Simulation summary

formula; space group; system; theory; nearest-neighbour Sb–Se distance, charge state +3 [Å]; Δr(Sb) from the lattice site, q = +3 [Å]; nearest-neighbour Sb–Se distance, charge state +2 [Å]; Δr(Sb) from the lattice site, q = +2 [Å]; nearest-neighbour Sb–Se distance, charge state +1 [Å]; Δr(Sb) from the lattice site, q = +1 [Å]
MgZn3Se4; P-43m, #215; point defect Sb(Zn), ordered phase of the alloy; DFT-HSE06; 2.52; 0.01; 2.64; 0.00; 2.74; 0.01